Calculations on an antiparallel bilayer of PtSe2 on HfS2 in AbC CbA stacking (anion positions in capital letters, lowest plane first, strained to remove the lattice mismatch) with HSE06-D3(BJ) on r2SCAN+rVV10 geometries (remark: not checked against measurements; sensitive to the layer spacing, which this method didn't relax) yield an energy relative to AbC AcB stacking of 125.86 meV per unit cell.

With rev-vdW-DF2, we obtain for an antiparallel bilayer of PtSe2 on SnS2 in AbC CbA stacking (anion positions in capital letters, lowest plane first, strained to remove the lattice mismatch) (remark: not checked against measurements; sensitive to the choice of valence shells) an energy relative to AbC AcB stacking of 88.35 meV per unit cell and an interlayer spacing between the facing atomic planes of 3.657 Å.

Calculations on an antiparallel bilayer of ZrSe2 with its upper layer shifted 5/12 of the cell's long diagonal from AbC CbA stacking (sites lettered from the bottom, anions in capitals, AbC AcB is at 1/3) with r2SCAN+rVV10 (remark: not checked against measurements) yield an energy relative to AbC AcB stacking of 7.38 meV per unit cell, an interlayer spacing between the facing atomic planes of 3.209 Å and an electrostatic potential step (vacuum above minus below) of 44.0 mV.

With r2SCAN+rVV10, we obtain for an antiparallel bilayer of HfS2 with its upper layer shifted 1/6 of the cell's long diagonal from AbC CbA stacking (at -4% biaxial strain, sites lettered from the bottom, anions in capitals, AbC AcB is at 1/3) (remark: not checked against measurements) an energy relative to AbC AcB stacking of 35.55 meV per unit cell, an interlayer spacing between the facing atomic planes of 3.334 Å and an electrostatic potential step (vacuum above minus below) of 14.2 mV.